Compound; Case; Method; Remark; Result
two-atom system of uncharged Al and Mn in free space; lowest electronic state found, spin-unrestricted; scalar-relativistic r²SCAN; -; "net number of unpaired spins (0.15 Å apart) 0.00; net number of unpaired spins (0.2 Å apart) 0.00; net number of unpaired spins (0.25 Å apart) 0.00; net number of unpaired spins (0.3 Å apart) 0.00; net number of unpaired spins (0.35 Å apart) 0.00; net number of unpaired spins (0.4 Å apart) 0.00"
two-atom system of uncharged In and Sb in free space; lowest electronic state found, spin-unrestricted; scalar-relativistic r²SCAN; spin-contaminated, so the true ground state's may differ; net number of unpaired spins (0.9 Å apart) 0.00
two-atom system of uncharged Co and Sb in free space; lowest electronic state found, spin-unrestricted; scalar-relativistic CCSD(T); unlike r2SCAN's; "net number of unpaired spins (1.4 Å apart) 0.00; net number of unpaired spins (1.6 Å apart) 0.00; net number of unpaired spins (1.8 Å apart) 0.00; net number of unpaired spins (2.2 Å apart) 2"
two-atom system of uncharged Si and Ag in free space; lowest electronic state found, spin-unrestricted; scalar-relativistic r²SCAN; -; "net number of unpaired spins (0.5 Å apart) 1; net number of unpaired spins (0.6 Å apart) 1; net number of unpaired spins (0.7 Å apart) 1; net number of unpaired spins (0.9 Å apart) 3; net number of unpaired spins (1 Å apart) 3; net number of unpaired spins (1.1 Å apart) 3"